FeO (space group I41/acd); r2SCAN+U; maximum altermagnetic spin splitting 1.29 eV; mean altermagnetic spin-splitting energy ⟨ΔE⟩ 0.397 eV; energy gain of the most stable altermagnetic configuration over the lowest non-altermagnetic one 10.8 meV per magnetic atom
LaPrAl2O6 (space group I-42m); r²SCAN; ΔHf -3.58 eV atom⁻¹
Ti2MnIr (space group Fm-3m); r²SCAN; elastic shear modulus 114 GPa; E 293 GPa
Ti2MnGeO6 (space group R3, #146); r2SCAN+U; computed bandgap energy 1.66 eV
Co3Si (space group I-4, #82); r²SCAN; ΔHf -0.16 eV atom⁻¹
TiGeMoO6 (space group P-1, #2); r2SCAN+U; ΔHf -2.40 eV atom⁻¹
Rh2Ni2O5 (space group C2/c, #15); r2SCAN+U; ΔHf -0.99 eV atom⁻¹
NiCu3O5 (space group P-1, #2); HSE06; computed bandgap energy 0.58 eV
FeHoC2 (space group Cc, #9); r²SCAN; elastic shear modulus 99 GPa; E 249 GPa
GaNi4FeTe2 (space group R3m, #160); r²SCAN; elastic shear modulus 16 GPa; E 44 GPa
La2Rh3C2 (space group C2/m); r²SCAN; crystal density 7.92 g/cm³; energy relative to the most stable decomposition products 193 meV per atom; atomisation energy per atom 6.01 eV atom⁻¹; DOS at the Fermi level 0.75 per eV per atom
IrFe4(100) surface (space group I4/m, #87); r²SCAN; vacuum work function 4.23 eV
LaMn3AlN4 (space group I41/a); r²SCAN; computed bandgap energy 0.07 eV
AlGdO2 (space group Pmn21, #31); r²SCAN; ΔHf -3.00 eV atom⁻¹
Ga3Cr6CN2 (space group P6322, #182); PBEsol+DMFT at 600 K with a fixed double counting, paramagnetic; paramagnetic DMFT band gap 0.0 eV; effective mass enhancement from dynamical mean-field theory 3.08; γ_DMFT per f.u. 113.1 mJ/(mol K²); DMFT instantaneous local magnetic moment 2.46 μ_B; long-lived local magnetic moment (DMFT) 1.51 μ_B
SnSrO (space group P21/m, #11); r²SCAN; crystal density 5.21 g/cm³; energy relative to the most stable decomposition products 110 meV per atom; atomisation energy per atom 4.51 eV atom⁻¹; DOS at the Fermi level 0.02 per eV per atom
Mo2ZrO6 (space group P-31m, #162); r²SCAN; crystal density 6.03 g/cm³; energy relative to the most stable decomposition products 151 meV per atom; atomisation energy per atom 6.28 eV atom⁻¹; DOS at the Fermi level 0.07 per eV per atom
WGaSi (space group Fdd2); r²SCAN; net magnetization 0.00 Bohr magnetons per atom
L10 CdPd; r2SCAN+rVV10; net magnetization 0.00 Bohr magnetons per atom
CrHf3N5 (space group C2/m); r²SCAN; maximum magnetic moment on an individual atom 2.36 μ_B; energy of the lowest non-ferromagnetic order relative to the ferromagnetic state -75 meV per magnetic atom
Mo15S19 (space group P63/m); r2SCAN+DMFT at 600 K with a fixed double counting; magnetic-ion contribution to the states at the poorer edge of the DMFT gap (0 if there is no gap or a wide band sets it) 0.00 %
ZnCoVTi2Si (space group P4/nmm, #129); r²SCAN; ΔHf -0.34 eV atom⁻¹
Li2B3ON3 (space group Pmm2, #25); r²SCAN; net magnetization 0.00 Bohr magnetons per atom
potassium telluride (space group Fddd, #70); r²SCAN; computed bandgap energy 1.73 eV